Calculated properties

According to r2SCAN+rVV10, a surface Ru atom (bonded to H and 9 Ru, and to Si of the adsorbate; 1.2 Å below the adsorbate-free surface's top heavy atom) beside intact adsorbed SiH2(NEt2)2 on Ru(0001), with a quarter layer of O in hcp hollows (2×2) (coverage 0.57 per nm²) (remark: partly dissociated, with a bond stretched by over 18%; at best metastable, as a reacted form is lower; a bond of the surface opens) has a length of the Ru–H bond of 1.67 Å, a minimum bond distance r_min(Ru–Ru) of 2.59 Å, a Ru-Ru bond length (max) of 2.76 Å and a surface–adsorbate Ru–Si bond length of 2.31 Å.